crystal, space group, method, mixing energy relative to Cs2YbCl4 and Cs2YbBr4 in the I4/mmm structure [meV atom⁻¹]
orthorhombic Cs2YbBrCl3, Immm, hybrid DFT (HSE06), 18.61